We ran HSE06+D3(BJ) on Ga substituting for Sn in ZrTi2SnS8 [P2/m] (1 in 4) and found that its theoretical largest spacing between adjacent energy levels near the Fermi level is 0.859 eV and its theoretical gap between the highest occupied and lowest unoccupied levels is 0.000 eV.

We ran HISS on Ag2HgSnS2Se2 [Fmm2] and found that its theoretical largest spacing between adjacent energy levels near the Fermi level is 1.081 eV and its theoretical gap between the highest occupied and lowest unoccupied levels is 1.081 eV.